DFT results

W$_{4}$ZnGeC$_{2}$ (#187); PET-OMAD-S (machine-learned potential); Hill shear modulus: 89.30 GPa; polycrystalline Young's modulus (Hill): 234.3 GPa; elastic modulus C$_{11}$: 308.1 GPa; elastic modulus C$_{12}$: 135.8 GPa; elastic modulus C$_{13}$: 172.6 GPa; elastic modulus C$_{33}$: 289.0 GPa
BaLaIr$_{2}$Ge$_{2}$ (#99); PET-OMAD-S (machine-learned potential); Hill shear modulus: 38.97 GPa; polycrystalline Young's modulus (Hill): 96.89 GPa; elastic modulus C$_{11}$: 151.5 GPa; elastic modulus C$_{12}$: 43.59 GPa; elastic modulus C$_{13}$: 38.88 GPa; elastic modulus C$_{33}$: 66.73 GPa
AlBAsSb (Pmm2); PET-MAD-S 1.6 (machine-learned potential); Hill shear modulus: 48.92 GPa; polycrystalline Young's modulus (Hill): 120.9 GPa; Voigt-Reuss-Hill Poisson ratio ν$_{VRH}$: 0.235; hardness (Vickers, empirical estimate): 7.387 GPa; longitudinal acoustic velocity (polycrystalline average): 5.471 km/s; transverse acoustic velocity v$_{T}$ in polycrystalline form: 3.219 km/s
Ba5Ga (P4/mmm); MACE-MPA-0 (machine-learned potential); Hill shear modulus: 7.55 GPa; polycrystalline Young's modulus (Hill): 19.02 GPa; elastic modulus C$_{11}$: 29.38 GPa; elastic modulus C$_{12}$: 5.31 GPa; elastic modulus C$_{13}$: 8.85 GPa; elastic modulus C$_{33}$: 16.47 GPa
Cs2AgCl7 (I4/mmm); PBEsol; Hill shear modulus: 6.27 GPa; polycrystalline Young's modulus (Hill): 16.49 GPa; elastic modulus C$_{11}$: 23.66 GPa; elastic modulus C$_{12}$: 18.87 GPa; elastic modulus C$_{13}$: 2.92 GPa
Ba2ZrS2Te2 (I4/mmm); PET-OMat-S (machine-learned potential); Hill shear modulus: 21.00 GPa; polycrystalline Young's modulus (Hill): 54.14 GPa; elastic modulus C$_{11}$: 96.38 GPa; elastic modulus C$_{12}$: 33.68 GPa; elastic modulus C$_{13}$: 17.12 GPa; elastic modulus C$_{33}$: 66.71 GPa
Lu$_{2}$AsTe (#160); SevenNet-0 (machine-learned potential); Hill shear modulus: 31.25 GPa; polycrystalline Young's modulus (Hill): 81.49 GPa; elastic modulus C$_{11}$: 107.4 GPa; elastic modulus C$_{12}$: 44.93 GPa; elastic modulus C$_{13}$: 49.74 GPa; elastic modulus C$_{33}$: 120.5 GPa
Ag2AuCu5 (Cmmm); EAM (force field) (remark: doubtful: it relaxed to a cell whose proportions differ from the given one's by over 8%); Hill shear modulus: 26.23 GPa; polycrystalline Young's modulus (Hill): 73.80 GPa; ω$_{max}$(Γ) of the simulation cell: 219.0 cm^-1; mixing energy relative to Au$_{3}$Cu$_{5}$ and Ag$_{3}$Cu$_{5}$ in the Cmmm structure: 4.467 meV per atom; Voigt-Reuss-Hill Poisson ratio ν$_{VRH}$: 0.407; longitudinal acoustic velocity (polycrystalline average): 3.938 km/s
Mo$_{2}$TaVC$_{4}$ (#166); MACE-MPA-0 (machine-learned potential); Hill shear modulus: 163.5 GPa; polycrystalline Young's modulus (Hill): 421.1 GPa; elastic modulus C$_{11}$: 534.6 GPa; elastic modulus C$_{12}$: 222.7 GPa; elastic modulus C$_{13}$: 240.9 GPa; elastic modulus C$_{33}$: 501.4 GPa
ZrRh$_{2}$Cu (#123); PET-OMat-S (machine-learned potential); Hill shear modulus: 73.90 GPa; polycrystalline Young's modulus (Hill): 194.5 GPa; elastic modulus C$_{11}$: 240.1 GPa; elastic modulus C$_{12}$: 131.2 GPa; elastic modulus C$_{13}$: 151.9 GPa; elastic modulus C$_{33}$: 238.6 GPa
Nb$_{3}$CoMo$_{4}$ (#123); MACE-MPA-0 (machine-learned potential); Hill shear modulus: 58.81 GPa; polycrystalline Young's modulus (Hill): 163.1 GPa; elastic modulus C$_{11}$: 381.7 GPa; elastic modulus C$_{12}$: 172.9 GPa; elastic modulus C$_{13}$: 162.8 GPa; elastic modulus C$_{33}$: 405.9 GPa
ordered Hf$_{1.5}$Ti$_{0.5}$Pd (#99); PET-OMat-S (machine-learned potential); Hill shear modulus: 47.10 GPa; polycrystalline Young's modulus (Hill): 126.2 GPa; elastic modulus C$_{11}$: 197.2 GPa; elastic modulus C$_{12}$: 87.18 GPa; elastic modulus C$_{13}$: 115.6 GPa; elastic modulus C$_{33}$: 151.3 GPa
Ag$_{2}$H$_{6}$As$_{2}$IBr (#6); PBEsol; Hill shear modulus: 4.13 GPa; polycrystalline Young's modulus (Hill): 10.79 GPa; Voigt-Reuss-Hill Poisson ratio ν$_{VRH}$: 0.306; longitudinal acoustic velocity (polycrystalline average): 1.823 km/s; transverse acoustic velocity v$_{T}$ in polycrystalline form: 0.964 km/s
WNbGeSi$_{3}$ (#8); PET-OMAD-S (machine-learned potential); Hill shear modulus: 133.6 GPa; polycrystalline Young's modulus (Hill): 321.0 GPa; Voigt-Reuss-Hill Poisson ratio ν$_{VRH}$: 0.202; longitudinal acoustic velocity (polycrystalline average): 6.516 km/s; transverse acoustic velocity v$_{T}$ in polycrystalline form: 3.984 km/s; Debye temperature from elastic constants: 540.1 K
CdSnS3 (R-3); MACE-MPA-0+D3(BJ) (machine-learned potential); Hill shear modulus: 17.27 GPa; polycrystalline Young's modulus (Hill): 47.86 GPa; elastic modulus C$_{11}$: 118.0 GPa; elastic modulus C$_{12}$: 69.31 GPa; elastic modulus C$_{13}$: 43.55 GPa; elastic modulus C$_{33}$: 91.86 GPa
K$_{2}$NaNbO$_{4}$ (#82); MACE-MPA-0 (machine-learned potential); Hill shear modulus: 12.53 GPa; polycrystalline Young's modulus (Hill): 33.34 GPa; elastic modulus C$_{11}$: 55.65 GPa; elastic modulus C$_{12}$: 23.68 GPa; elastic modulus C$_{13}$: 28.71 GPa; elastic modulus C$_{33}$: 32.44 GPa
Co$_{4}$AlInGaGe (#25); PET-OMat-S (machine-learned potential); Hill shear modulus: 51.28 GPa; polycrystalline Young's modulus (Hill): 138.1 GPa; ω$_{max}$(Γ) of the simulation cell: 299.5 cm^-1; mixing energy relative to Co$_{4}$AlIn$_{2}$Ge and Co$_{4}$AlGa$_{2}$Ge in the Pmmm structure: 3.625 meV per atom; Voigt-Reuss-Hill Poisson ratio ν$_{VRH}$: 0.346; longitudinal acoustic velocity (polycrystalline average): 5.109 km/s
InAl$_{4}$P$_{4}$N (#160); PBEsol; Hill shear modulus: 30.46 GPa; polycrystalline Young's modulus (Hill): 82.05 GPa; elastic modulus C$_{11}$: 120.1 GPa; elastic modulus C$_{12}$: 80.99 GPa; elastic modulus C$_{13}$: 54.11 GPa; elastic modulus C$_{33}$: 188.5 GPa
ordered Cs$_{0.5}$K$_{0.5}$S (#44); SevenNet-0 (machine-learned potential); Hill shear modulus: 5.26 GPa; polycrystalline Young's modulus (Hill): 14.02 GPa; Voigt-Reuss-Hill Poisson ratio ν$_{VRH}$: 0.332; longitudinal acoustic velocity (polycrystalline average): 2.939 km/s; transverse acoustic velocity v$_{T}$ in polycrystalline form: 1.474 km/s; Debye temperature from elastic constants: 143.4 K
Te$_{4}$Sb$_{3}$AsCl$_{4}$ (#8); PET-MAD-S 1.6+D3(BJ) (machine-learned potential); Hill shear modulus: 6.22 GPa; polycrystalline Young's modulus (Hill): 16.46 GPa; Voigt-Reuss-Hill Poisson ratio ν$_{VRH}$: 0.322
PtSeO$_{4}$ (#82); PET-MAD-S 1.6 (machine-learned potential); Hill shear modulus: 38.61 GPa; polycrystalline Young's modulus (Hill): 94.86 GPa; elastic modulus C$_{11}$: 205.4 GPa; elastic modulus C$_{12}$: -17.49 GPa; elastic modulus C$_{13}$: 38.95 GPa; elastic modulus C$_{33}$: 54.89 GPa
TaZrMoP$_{3}$ (#146); PBEsol; Hill shear modulus: 123.1 GPa; polycrystalline Young's modulus (Hill): 304.6 GPa; elastic modulus C$_{11}$: 283.1 GPa; elastic modulus C$_{12}$: 106.0 GPa; elastic modulus C$_{13}$: 149.4 GPa; elastic modulus C$_{33}$: 410.3 GPa
ordered Sn$_{0.125}$Si$_{0.875}$C (#115); PET-OMAD-S+D3(BJ) (machine-learned potential); Hill shear modulus: 158.6 GPa; polycrystalline Young's modulus (Hill): 379.8 GPa; elastic modulus C$_{11}$: 462.4 GPa; elastic modulus C$_{12}$: 34.02 GPa; elastic modulus C$_{13}$: 133.6 GPa; elastic modulus C$_{33}$: 354.6 GPa
La$_{5}$YAu$_{4}$Ga$_{2}$ (#107); PBEsol; Hill shear modulus: 20.70 GPa; polycrystalline Young's modulus (Hill): 56.57 GPa; elastic modulus C$_{11}$: 107.3 GPa; elastic modulus C$_{12}$: 45.42 GPa; elastic modulus C$_{13}$: 60.12 GPa; elastic modulus C$_{33}$: 89.26 GPa